{"compound": "Ni3Ge4", "space_group": "C2/m", "method": "HSE06", "computed E_gap [eV]": 0.00}